Relaxed structures from a DFT study of an ordered monolayer of the aminosilane C12H29NSi (O-H* + R-SiMe2(NMe2) → O-SiMe2R* + HNMe2, R = octyl) on hydroxylated rutile SnO2(110), with 4.7 terminal OH and 4.7 bridging OH per nm²

They can include metastable forms, forms that only their symmetry keeps from distorting, and reference structures, such as a clean host or a free molecule. Many lattices were held, and may come from another functional. Learned potentials proposed many of the starting structures, and made any amorphous part.

A slab (20 C, 56 H, 54 O, 2 Si and 24 Sn atoms), relaxed in rev-vdW-DF2 with the first 45 atoms held:
156
Lattice="7.8635 5.4987 0 -3.8451 5.4987 0 0 0 48" pbc="T T F"
H -3.019 5.641 1
H -0.397 7.474 1
H 2.224 9.307 1
O -0.925 6.793 1.441
O 1.696 8.625 1.441
O 4.318 10.458 1.441
H 0.099 5.422 1.69
H 2.72 7.255 1.69
H 5.341 9.088 1.69
O 0.629 4.676 2.104
O 3.25 6.509 2.104
O 5.871 8.342 2.104
O 0.581 1.953 3.237
O 3.203 3.786 3.237
O 5.824 5.619 3.237
Sn -1.187 7.276 3.388
Sn 1.434 9.109 3.388
Sn 4.056 10.941 3.388
Sn -0.587 3.626 3.462
Sn 2.034 5.459 3.462
Sn 4.655 7.292 3.462
O -1.748 5.299 3.634
O 0.873 7.132 3.634
O 3.495 8.965 3.634
O 0.795 4.442 4.742
O 3.417 6.274 4.742
O 6.038 8.107 4.742
O -0.051 0.072 5.446
O 2.571 1.905 5.446
O 5.192 3.737 5.446
O -1.353 4.724 6.709
Sn -2.531 6.41 6.744
O 1.268 6.557 6.709
Sn 0.09 8.243 6.744
O 3.89 8.39 6.709
Sn 2.711 10.076 6.744
Sn -1.915 2.737 6.799
Sn 0.706 4.57 6.799
Sn 3.328 6.403 6.799
O 0.138 2.592 6.854
O 2.76 4.425 6.854
O 5.381 6.258 6.854
O -3.81 5.448 8.051
O -1.189 7.281 8.051
O 1.433 9.114 8.051
O 0.65 4.65 8.869
O 3.277 6.487 8.872
O 5.892 8.316 8.871
Sn -0.014 0.019 10.136
Sn 2.606 1.855 10.127
O 0.552 1.999 10.055
Sn 5.229 3.688 10.138
O 3.179 3.833 10.066
O 5.797 5.662 10.061
Sn -0.628 3.677 10.196
O -1.8 5.368 10.234
Sn 2 5.515 10.186
O 0.821 7.202 10.24
Sn 4.629 7.35 10.204
O 3.439 9.03 10.242
O -1.871 2.691 11.528
O 0.744 4.512 11.5
O 3.385 6.33 11.503
O 2.503 1.988 12.213
O 7.749 5.651 12.217
O 5.133 3.825 12.254
O 1.238 6.651 13.289
O 3.842 8.475 13.334
O -1.405 4.792 13.364
Sn 1.262 0.976 13.504
Sn 3.889 2.791 13.537
Sn -1.971 2.83 13.648
Sn 6.507 4.626 13.551
Sn 0.652 4.662 13.569
Sn 3.289 6.47 13.568
O 2.703 4.461 13.717
O 5.393 6.328 13.73
O 0.098 2.654 13.813
O -3.774 5.405 14.885
O -1.172 7.22 14.899
O 5.172 3.633 14.997
H -0.604 6.435 15.277
H 4.617 10.115 15.294
O 0.363 5.197 15.523
O 3.21 6.724 15.538
O 5.416 8.768 15.638
H 3.872 7.423 15.752
H 1.215 5.53 15.883
H 2.533 3.732 16.41
H -0.105 1.552 16.544
Si 4.949 3.651 16.732
H 0.619 3.141 16.838
H 6.181 5.79 16.794
H 3.114 5.263 17.05
H 3.423 9.932 17.141
C -0.132 2.43 17.202
Si -1.81 3.243 17.213
C 3.197 4.176 17.173
H -2.358 5.661 17.226
C 6.261 4.832 17.319
H 0.5 6.819 17.41
H 2.274 7.029 17.461
C 1.316 7.521 17.632
H -0.699 5.365 17.712
C -1.733 5.019 17.872
H 4.546 6.824 17.892
H 0.146 2.104 18.218
C 4.88 7.772 18.333
H 6.163 5.023 18.399
H 2.738 2.628 18.629
C 2.716 3.731 18.566
H 3.985 8.348 18.611
H 1.651 4.007 18.682
H 1.236 7.765 18.708
C -2.114 5.24 19.345
H 5.414 7.526 19.268
H -2.271 6.321 19.526
H 4.568 4.307 19.578
H -3.082 4.757 19.578
C 3.478 4.313 19.76
H 3.205 5.378 19.895
H -0.826 3.677 20.145
H -0.103 5.289 20.13
C -1.05 4.747 20.328
H -0.279 7.988 20.901
C 3.21 3.53 21.045
H 2.119 3.454 21.216
C -1.45 4.935 21.791
H -2.366 4.346 21.996
H -1.723 5.995 21.961
H 4.949 4.323 22.06
C 3.882 4.123 22.282
H 3.427 5.107 22.509
H -0.06 3.481 22.592
H 0.549 5.143 22.591
C -0.357 4.532 22.781
H 0.45 7.758 23.294
C 3.786 3.219 23.51
H 2.724 2.967 23.697
C -0.774 4.682 24.243
H -1.662 4.051 24.437
H -1.095 5.726 24.427
H 5.448 4.083 24.587
C 4.386 3.836 24.773
H 0.669 3.28 25.033
H 3.88 4.797 24.98
H 1.211 4.962 25.051
C 0.332 4.315 25.233
H 0.962 7.47 25.825
C 0.43 8.422 25.993
H 3.221 2.681 26.209
C -0.105 4.434 26.693
H 4.703 3.391 26.893
H -0.949 3.759 26.907
H -0.434 5.46 26.925
H 0.712 4.178 27.385

A slab (20 C, 56 H, 54 O, 2 Si and 24 Sn atoms), relaxed in rev-vdW-DF2 with the first 45 atoms held:
156
Lattice="-9.0874 1.8329 0 1.2239 -7.3316 0 0 0 48" pbc="T T F"
H -7.037 -5.356 1
H -4.416 -3.524 1
H -1.795 -1.691 1
O -4.943 -4.205 1.441
O -2.322 -2.372 1.441
O -8.788 1.294 1.441
H -3.92 -5.576 1.69
H -1.299 -3.743 1.69
H -7.765 -0.077 1.69
O -3.39 -6.321 2.104
O -0.769 -4.488 2.104
O -7.235 -0.822 2.104
O -7.282 -3.546 3.237
O -4.661 -1.713 3.237
O -2.04 0.12 3.237
Sn -5.205 -3.722 3.388
Sn -2.584 -1.889 3.388
Sn -9.05 1.777 3.388
Sn -1.984 -5.538 3.462
Sn -8.45 -1.872 3.462
Sn -5.829 -0.04 3.462
O -5.766 -5.699 3.634
O -3.145 -3.866 3.634
O -0.524 -2.033 3.634
O -0.602 -4.723 4.742
O -7.068 -1.057 4.742
O -4.447 0.776 4.742
O 1.173 -7.26 5.446
O -5.293 -3.594 5.446
O -2.672 -1.761 5.446
Sn -6.549 -4.588 6.744
O -2.75 -4.44 6.709
Sn -3.928 -2.755 6.744
O -0.129 -2.607 6.709
Sn -1.307 -0.922 6.744
O -6.595 1.058 6.709
Sn -0.691 -4.594 6.799
Sn -7.157 -0.928 6.799
Sn -4.536 0.904 6.799
O -1.259 -6.572 6.854
O -7.725 -2.907 6.854
O -5.104 -1.074 6.854
O -5.207 -3.717 8.051
O -2.586 -1.884 8.051
O -9.052 1.782 8.051
O -3.384 -6.347 8.878
O -0.757 -4.498 8.873
O -7.216 -0.825 8.879
O -7.315 -3.479 10.037
O -4.701 -1.662 10.047
O -2.077 0.178 10.047
Sn 1.202 -7.291 10.124
Sn -5.267 -3.635 10.135
Sn -2.647 -1.802 10.118
Sn -2.039 -5.482 10.196
O -3.211 -3.79 10.245
Sn 0.603 -3.626 10.199
O -0.587 -1.947 10.244
Sn -5.874 0.021 10.231
O -5.827 -5.616 10.264
O -0.643 -4.657 11.489
O -4.502 0.839 11.545
O -7.12 -0.973 11.557
O 1.116 -7.122 12.202
O -5.399 -3.464 12.238
O -2.769 -1.639 12.192
O -2.856 -4.365 13.254
O -0.186 -2.505 13.251
Sn -6.609 -4.497 13.548
Sn -0.77 -4.478 13.531
Sn -3.982 -2.668 13.511
Sn -1.358 -0.834 13.472
O -6.639 1.151 13.458
O -1.29 -6.488 13.733
Sn -3.365 -6.335 13.665
Sn -7.25 -0.822 13.692
O -7.789 -2.826 13.842
O -5.175 -1.007 13.87
O -5.184 -3.714 14.94
O -2.569 -1.873 14.851
O -9.051 1.769 14.864
H -1.998 -2.694 15.213
H -8.52 0.961 15.272
H -4.661 -4.436 15.402
O -1.237 -3.947 15.44
O -7.79 -0.329 15.619
O -3.393 -5.826 15.681
H -1.975 -4.565 15.682
H -1.722 0.001 16.399
H -4.667 -1.444 16.562
H -0.407 -5.598 16.714
C -0.863 -6.533 17.049
Si -2.723 -6.463 17.11
H -6.451 -2.482 17.149
H -1.43 -1.791 17.097
Si -8.089 -0.621 17.254
H -8.08 -3.038 17.42
C -4.477 -0.876 17.484
H -6.954 -5.582 17.793
H -1.254 -3.406 17.792
C -0.812 -2.409 17.758
C -7.35 -2.286 17.753
H -6.478 1.256 17.772
H -3.662 -1.384 18.028
H -0.509 -6.748 18.075
H -5.37 -0.915 18.112
C -7.476 0.946 18.086
H -4.005 -4.597 18.237
C -3.145 -5.239 18.499
H -2.289 -4.55 18.58
H -0.876 -1.962 18.767
C -7.054 -2.539 19.245
H -7.503 0.879 19.187
H -6.54 -3.515 19.341
H -6.338 -1.791 19.638
H 0.066 -5.118 19.765
C -3.365 -5.86 19.887
H -5.388 0.711 19.853
H 0.297 -3.404 20.131
H -2.451 -6.399 20.208
C -8.285 -2.555 20.155
H -4.554 -4.182 20.535
C -3.726 -4.801 20.931
H -2.869 -4.111 21.063
H -7.437 -3.885 21.638
C -7.945 -2.901 21.605
H -7.212 -2.166 21.992
H -0.8 -5.514 22.147
H -5.04 -6.006 22.151
C -4.14 -5.373 22.285
C -0.079 -4.763 22.524
H -0.6 -3.787 22.469
H -3.349 -6.047 22.666
H -5.173 -3.579 22.911
C -4.428 -4.287 23.322
H -3.507 -3.696 23.487
H 0.785 -6.043 24.042
C 0.256 -5.072 23.983
H -8.118 -2.481 24.362
H -1.682 -5.865 24.511
H -5.882 -5.369 24.502
C -4.931 -4.824 24.66
H -1.497 -4.139 24.834
C -0.971 -5.11 24.894
H -4.213 -5.57 25.053
H -5.845 -2.976 25.308
C -5.144 -3.731 25.709
H -4.187 -3.201 25.876
H -0.144 -6.403 26.445
C -0.633 -5.419 26.352
H 0.056 -4.666 26.768
H -6.638 -4.782 26.899
H -1.535 -5.434 26.983
C -5.67 -4.272 27.037
H -4.969 -5.003 27.472
H -5.818 -3.469 27.775

A slab (20 C, 56 H, 54 O, 2 Si and 24 Sn atoms), relaxed in rev-vdW-DF2 with the first 45 atoms held:
156
Lattice="7.8635 5.4987 0 -3.8451 5.4987 0 0 0 48" pbc="T T F"
H -3.019 5.641 1
H -0.397 7.474 1
H 2.224 9.307 1
O -0.925 6.793 1.441
O 1.696 8.625 1.441
O 4.318 10.458 1.441
H 0.099 5.422 1.69
H 2.72 7.255 1.69
H 5.341 9.088 1.69
O 0.629 4.676 2.104
O 3.25 6.509 2.104
O 5.871 8.342 2.104
O 0.581 1.953 3.237
O 3.203 3.786 3.237
O 5.824 5.619 3.237
Sn -1.187 7.276 3.388
Sn 1.434 9.109 3.388
Sn 4.056 10.941 3.388
Sn -0.587 3.626 3.462
Sn 2.034 5.459 3.462
Sn 4.655 7.292 3.462
O -1.748 5.299 3.634
O 0.873 7.132 3.634
O 3.495 8.965 3.634
O 0.795 4.442 4.742
O 3.417 6.274 4.742
O 6.038 8.107 4.742
O -0.051 0.072 5.446
O 2.571 1.905 5.446
O 5.192 3.737 5.446
O -1.353 4.724 6.709
Sn -2.531 6.41 6.744
O 1.268 6.557 6.709
Sn 0.09 8.243 6.744
O 3.89 8.39 6.709
Sn 2.711 10.076 6.744
Sn -1.915 2.737 6.799
Sn 0.706 4.57 6.799
Sn 3.328 6.403 6.799
O 0.138 2.592 6.854
O 2.76 4.425 6.854
O 5.381 6.258 6.854
O -3.81 5.448 8.051
O -1.189 7.281 8.051
O 1.433 9.114 8.051
O -1.967 2.816 8.87
O 0.655 4.651 8.871
O 3.268 6.478 8.873
Sn -0.011 0.021 10.126
Sn 2.613 1.85 10.137
O 0.559 1.999 10.056
Sn 5.231 3.682 10.139
O 3.182 3.828 10.063
O 5.798 5.658 10.069
Sn -0.613 3.683 10.196
O -1.799 5.364 10.233
Sn 1.996 5.503 10.209
O 0.828 7.198 10.241
Sn 4.621 7.342 10.186
O 3.442 9.03 10.243
O -1.868 2.68 11.501
O 0.74 4.51 11.531
O 3.383 6.326 11.507
O -0.096 0.163 12.209
O 2.533 1.986 12.221
O 5.141 3.817 12.254
O 1.211 6.625 13.338
O 3.823 8.442 13.313
O -1.386 4.796 13.358
Sn 1.286 0.983 13.505
Sn 6.54 4.636 13.528
Sn 3.919 2.804 13.562
Sn 3.283 6.456 13.578
Sn 5.891 8.315 13.566
O 2.696 4.427 13.713
Sn 0.646 4.65 13.652
O 5.375 6.322 13.732
O 0.103 2.647 13.814
O -3.737 5.4 14.88
O -1.155 7.242 14.904
O 1.478 9.204 14.99
H -3.188 4.587 15.254
H -0.598 6.479 15.314
O -2.332 3.335 15.518
O 3.047 6.539 15.55
O 0.41 5.249 15.654
H 2.155 6.162 15.743
H 5.005 8.141 15.97
H 4.893 6.284 16.358
H -0.426 2.35 16.542
H 6.633 6.046 16.64
Si 5.417 3.964 16.721
H 2.966 3.686 16.846
H 1.311 2.456 16.884
C 5.627 5.801 17.017
H -2.265 5.436 17.105
C 0.319 2.785 17.218
Si 0.15 4.641 17.217
H -0.052 7.658 17.226
H 3.174 7.603 17.297
C 3.827 3.249 17.364
H 3.934 9.218 17.483
C 3.005 8.64 17.595
C -1.523 5.212 17.884
H 2.423 5.407 17.986
H 0.148 2.379 18.228
H 3.73 3.451 18.444
C 1.41 5.394 18.421
C 5.472 6.377 18.437
H 5.594 7.474 18.362
H -1.949 4.423 18.528
H -1.409 6.117 18.506
H 1.152 6.452 18.607
H 2.753 8.655 18.67
H 4.44 6.232 18.799
H 7.468 5.782 19.047
C 6.46 5.877 19.493
H 1.587 3.56 19.595
C 1.439 4.643 19.768
H 6.184 4.862 19.835
H 3.514 5.033 20.171
H 0.458 4.735 20.275
H -1.072 2.325 20.381
C 2.548 5.133 20.701
C 6.536 6.797 20.712
H 2.424 6.217 20.895
H 5.537 6.871 21.184
H 0.702 0.822 21.279
C -0.303 0.835 21.746
H 2.641 3.286 21.824
C 2.65 4.376 22.025
H 7.347 5.285 22.032
H 4.798 4.505 22.155
H 1.76 4.58 22.65
H -0.086 2.755 22.721
C 3.923 4.731 22.796
C -0.268 1.701 23.005
H 3.952 5.824 22.973
H 1.789 1.322 23.542
H 6.599 7.181 23.487
C 0.791 1.262 24.016
H 3.993 2.909 23.963
C 4.082 4.001 24.129
H 2.397 9.51 24.143
H -3.209 5.694 24.266
H 3.249 4.275 24.804
C 5.414 4.297 24.819
H 5.51 5.388 24.971
H 0.922 3.166 25.07
C 0.776 2.097 25.295
H -0.189 1.998 25.819
H 1.571 1.792 25.993
H 1.662 7.982 26.026
C 1.726 9.075 26.157
H 2.695 9.3 26.629
H 4.777 3.872 26.861

A slab (12 H, 54 O and 24 Sn atoms), relaxed in rev-vdW-DF2 with the first 45 atoms held:
90
Lattice="7.8635 5.4987 0 -3.8451 5.4987 0 0 0 48" pbc="T T F"
H -3.019 5.641 1
H -0.397 7.474 1
H 2.224 9.307 1
O -0.925 6.793 1.441
O 1.696 8.625 1.441
O 4.318 10.458 1.441
H 0.099 5.422 1.69
H 2.72 7.255 1.69
H 5.341 9.088 1.69
O 0.629 4.676 2.104
O 3.25 6.509 2.104
O 5.871 8.342 2.104
O 0.581 1.953 3.237
O 3.203 3.786 3.237
O 5.824 5.619 3.237
Sn -1.187 7.276 3.388
Sn 1.434 9.109 3.388
Sn 4.056 10.941 3.388
Sn -0.587 3.626 3.462
Sn 2.034 5.459 3.462
Sn 4.655 7.292 3.462
O -1.748 5.299 3.634
O 0.873 7.132 3.634
O 3.495 8.965 3.634
O 0.795 4.442 4.742
O 3.417 6.274 4.742
O 6.038 8.107 4.742
O -0.051 0.072 5.446
O 2.571 1.905 5.446
O 5.192 3.737 5.446
O -1.353 4.724 6.709
Sn -2.531 6.41 6.744
O 1.268 6.557 6.709
Sn 0.09 8.243 6.744
O 3.89 8.39 6.709
Sn 2.711 10.076 6.744
Sn -1.915 2.737 6.799
Sn 0.706 4.57 6.799
Sn 3.328 6.403 6.799
O 0.138 2.592 6.854
O 2.76 4.425 6.854
O 5.381 6.258 6.854
O -3.81 5.448 8.051
O -1.189 7.281 8.051
O 1.433 9.114 8.051
O -1.974 2.823 8.873
O 0.648 4.656 8.873
O 3.269 6.489 8.873
O 0.554 2 10.05
O 3.175 3.832 10.049
O 5.796 5.665 10.05
Sn -0.016 0.023 10.132
Sn 2.606 1.856 10.132
Sn 5.227 3.689 10.132
Sn -0.622 3.681 10.199
O -1.802 5.368 10.248
Sn 2 5.513 10.198
O 0.82 7.201 10.248
Sn 4.62 7.346 10.199
O 3.441 9.033 10.248
O -1.863 2.665 11.517
O 0.759 4.498 11.517
O 3.379 6.331 11.518
O -0.123 0.175 12.22
O 2.499 2.009 12.22
O 5.12 3.841 12.221
O -1.396 4.8 13.311
O 1.225 6.632 13.316
O 3.846 8.465 13.315
Sn 1.272 0.97 13.526
Sn 3.893 2.803 13.527
Sn 6.514 4.636 13.527
Sn -1.97 2.819 13.6
Sn 0.651 4.651 13.6
Sn 3.272 6.484 13.602
O 0.1 2.644 13.797
O 2.721 4.477 13.8
O 5.343 6.311 13.8
O -1.164 7.241 14.905
O 1.458 9.074 14.905
O 4.08 10.907 14.904
H -0.628 6.463 15.315
H 1.994 8.297 15.316
H 4.619 10.128 15.314
O 0.255 5.096 15.573
O 2.881 6.933 15.574
O 5.505 8.772 15.572
H -1.524 3.537 16.018
H 1.086 5.349 16.03
H 3.713 7.188 16.029

A slab (10 C, 30 H, 36 O, 1 Si and 16 Sn atoms), relaxed in rev-vdW-DF2 with the first 30 atoms held:
93
Lattice="5.2423 3.6658 0 -3.8451 5.4987 0 0 0 48" pbc="T T F"
H -3.019 5.641 1
H -0.397 7.474 1
O -0.925 6.793 1.441
O 1.696 8.625 1.441
H 0.099 5.422 1.69
H 2.72 7.255 1.69
O 0.629 4.676 2.104
O 3.25 6.509 2.104
O 0.581 1.953 3.237
O 3.203 3.786 3.237
Sn -1.187 7.276 3.388
Sn 1.435 9.109 3.388
Sn -0.587 3.626 3.462
Sn 2.034 5.459 3.462
O -1.748 5.299 3.634
O 0.874 7.132 3.634
O 0.795 4.442 4.742
O 3.417 6.274 4.742
O -0.051 0.072 5.446
O 2.571 1.905 5.446
O -1.353 4.724 6.709
Sn -2.531 6.41 6.744
O 1.268 6.557 6.709
Sn 0.09 8.243 6.744
Sn -1.915 2.737 6.799
Sn 0.706 4.57 6.799
O 0.138 2.592 6.854
O 2.76 4.425 6.854
O -3.81 5.448 8.051
O -1.189 7.281 8.051
O 0.65 4.659 8.871
O 3.265 6.489 8.875
O 0.553 2 10.036
Sn -0.014 0.024 10.127
Sn 2.603 1.858 10.131
O 3.175 3.835 10.055
Sn -0.618 3.682 10.192
O -1.8 5.369 10.249
Sn 1.995 5.514 10.208
O 0.817 7.203 10.246
O -1.857 2.671 11.515
O 0.755 4.488 11.521
O -0.11 0.185 12.211
O 2.483 2.016 12.219
O 1.201 6.62 13.251
O -1.392 4.805 13.358
Sn 1.271 0.979 13.534
Sn 3.901 2.807 13.501
Sn 0.656 4.652 13.622
Sn 3.264 6.493 13.587
O 0.097 2.654 13.818
O 2.729 4.479 13.788
O -1.137 7.248 14.898
O 1.452 9.078 14.891
H -0.583 6.491 15.307
H 1.999 8.274 15.276
O 2.829 6.975 15.531
O 0.458 5.21 15.594
H 2.152 6.319 15.827
H -0.48 2.264 16.63
H 1.304 2.284 16.757
C 0.371 2.687 17.18
Si 0.394 4.55 17.153
H -1.929 5.267 17.173
H 2.858 4.694 17.653
C -1.135 5.313 17.941
H 2.027 6.225 18.046
C 1.93 5.128 18.064
H -0.952 6.391 18.119
H 0.307 2.345 18.227
H 1.547 8.605 18.546
H -1.64 3.553 19.134
H 1.863 4.823 19.122
C -1.677 4.654 19.225
C -3.122 5.088 19.484
H 0.703 0.681 19.666
H 3.307 2.826 19.663
H -1.037 4.909 20.091
H 1.405 6.954 20.467
C 1.371 8.05 20.616
H 1.034 2.766 20.66
C 3.76 3.024 20.655
H 3.748 4.126 20.773
H -0.985 6.797 21.609
H 1.864 8.247 21.587
C 2.875 2.399 21.73
C 1.441 2.936 21.675
H 1.462 4.034 21.813
H 0.456 1.214 22.583
H -0.517 2.703 22.621
C 0.507 2.308 22.709
H 3.304 2.594 22.732
H 0.858 2.508 23.734

A slab (10 C, 30 H, 36 O, 1 Si and 16 Sn atoms), relaxed in rev-vdW-DF2 with the first 30 atoms held:
93
Lattice="-6.4663 3.6658 0 -5.2423 -3.6658 0 0 0 48" pbc="T T F"
H -10.882 0.142 1
H -8.261 1.975 1
O -8.788 1.294 1.441
O -6.167 3.127 1.441
H -7.765 -0.077 1.69
H -5.144 1.756 1.69
O -7.235 -0.822 2.104
O -4.614 1.011 2.104
O -4.661 -1.713 3.237
O -2.04 0.12 3.237
Sn -9.05 1.777 3.388
Sn -6.429 3.61 3.388
Sn -5.829 -0.04 3.462
Sn -3.208 1.793 3.462
O -9.611 -0.2 3.634
O -6.99 1.633 3.634
O -7.068 -1.057 4.742
O -4.447 0.776 4.742
O -5.293 -3.594 5.446
O -2.672 -1.761 5.446
O -9.216 -0.775 6.709
Sn -10.395 0.911 6.744
O -6.595 1.058 6.709
Sn -7.773 2.744 6.744
Sn -7.157 -0.928 6.799
Sn -4.536 0.904 6.799
O -5.104 -1.074 6.854
O -2.483 0.759 6.854
O -9.052 1.782 8.051
O -6.431 3.615 8.051
O -7.223 -0.838 8.877
O -4.599 0.997 8.872
O -4.694 -1.66 10.046
O -2.075 0.175 10.044
Sn -5.266 -3.635 10.129
Sn -2.642 -1.803 10.127
Sn -8.498 -1.813 10.21
O -9.674 -0.124 10.245
Sn -5.866 0.023 10.197
O -7.049 1.71 10.256
O -7.109 -0.986 11.517
O -4.495 0.832 11.529
O -5.388 -3.464 12.217
O -2.741 -1.648 12.212
O -9.298 -0.701 13.253
O -6.642 1.147 13.37
Sn -3.977 -2.677 13.509
Sn -1.355 -0.847 13.526
Sn -7.228 -0.836 13.583
Sn -4.6 1.003 13.642
O -5.151 -0.999 13.814
O -2.531 0.818 13.801
O -9.02 1.739 14.884
O -6.414 3.615 14.902
H -8.479 0.931 15.264
H -5.851 2.87 15.319
O -7.667 -0.399 15.528
O -4.788 1.612 15.617
H -8.377 -1.039 15.792
H -5.545 -1.38 16.638
H -3.78 -1.098 16.705
C -4.745 -0.852 17.177
Si -4.999 0.993 17.184
H -7.508 1.038 17.307
H -6.81 2.65 17.63
H -1.83 0.945 17.722
C -6.681 1.567 17.797
H -8.75 -0.858 18.086
H -4.709 -1.223 18.211
C -3.742 1.765 18.377
C -2.442 0.989 18.643
H -2.675 -0.062 18.899
H -6.762 1.4 18.885
H -5.009 -2.997 19.145
H -4.294 1.861 19.335
H -6.622 -1.01 19.511
C -6.857 -2.059 19.774
C -5.557 -2.805 20.086
H -9.244 0.912 20.21
H -0.545 -0.137 20.501
H -7.48 -2.003 20.689
H -4.509 -1.007 20.68
C -4.639 -2.046 21.047
C -9.727 0.976 21.204
H -6.916 1.09 21.279
H -9.843 -0.069 21.553
H -2.262 -0.881 21.829
H -5.128 -1.955 22.036
C -8.807 1.733 22.163
C -7.411 1.119 22.265
H -7.459 0.081 22.634
H -6.762 1.689 22.949
H -2.807 -1.899 23.165

A slab (10 C, 30 H, 36 O, 1 Si and 16 Sn atoms), relaxed in rev-vdW-DF2 with the first 30 atoms held:
93
Lattice="5.2423 3.6658 0 -3.8451 5.4987 0 0 0 48" pbc="T T F"
H -3.019 5.641 1
H -0.397 7.474 1
O -0.925 6.793 1.441
O 1.696 8.625 1.441
H 0.099 5.422 1.69
H 2.72 7.255 1.69
O 0.629 4.676 2.104
O 3.25 6.509 2.104
O 0.581 1.953 3.237
O 3.203 3.786 3.237
Sn -1.187 7.276 3.388
Sn 1.435 9.109 3.388
Sn -0.587 3.626 3.462
Sn 2.034 5.459 3.462
O -1.748 5.299 3.634
O 0.874 7.132 3.634
O 0.795 4.442 4.742
O 3.417 6.274 4.742
O -0.051 0.072 5.446
O 2.571 1.905 5.446
O -1.353 4.724 6.709
Sn -2.531 6.41 6.744
O 1.268 6.557 6.709
Sn 0.09 8.243 6.744
Sn -1.915 2.737 6.799
Sn 0.706 4.57 6.799
O 0.138 2.592 6.854
O 2.76 4.425 6.854
O -3.81 5.448 8.051
O -1.189 7.281 8.051
O -1.972 2.828 8.872
O 0.642 4.657 8.877
O 3.173 3.833 10.037
Sn -0.02 0.028 10.133
Sn 2.606 1.857 10.127
O 0.553 2.003 10.055
Sn -0.628 3.682 10.21
O -1.806 5.371 10.245
Sn 2.002 5.517 10.192
O 0.821 7.204 10.25
O 0.762 4.512 11.516
O 3.374 6.322 11.524
O 2.51 2.012 12.21
O 5.1 3.855 12.225
O -1.429 4.789 13.248
O 1.233 6.645 13.366
Sn 1.277 0.976 13.51
Sn 3.885 2.814 13.531
Sn -1.964 2.823 13.629
Sn 0.641 4.669 13.585
O 0.109 2.653 13.779
O 2.712 4.491 13.833
O -3.771 5.41 14.907
O -1.173 7.262 14.89
H -3.234 4.661 15.339
H -0.618 6.448 15.274
O 0.149 5.168 15.512
O -2.131 3.352 15.621
H -0.572 4.535 15.758
H 0.675 2.776 16.606
H 2.73 3.944 16.688
H 0.17 1.147 17.094
Si -1.812 2.631 17.128
C 0.017 2.22 17.288
C 2.493 4.719 17.436
H 1.409 4.875 17.435
H -1.25 5.69 17.739
H 1.923 7.979 18.171
H 0.363 2.431 18.314
C -2.315 3.915 18.42
H 2.797 4.334 18.425
C -1.327 5.067 18.652
H -0.312 4.66 18.822
H -0.502 7.588 19.005
H 2.789 7.019 19.367
H 1.144 0.891 19.666
C -1.687 5.98 19.824
C -0.691 7.129 19.996
H 4.052 4.194 20.177
H 0.285 6.727 20.334
H 1.734 3.149 20.57
H -1.741 5.385 20.756
C 2.678 2.717 20.96
H -0.758 2.867 21.111
C 3.694 3.841 21.164
H 2.234 5.409 21.426
H 4.591 3.444 21.678
H 2.423 2.267 21.938
C 3.138 5.033 21.944
C -1.091 2.501 22.097
H -0.193 2.163 22.64
H -1.514 3.357 22.646
H 2.799 4.695 22.94
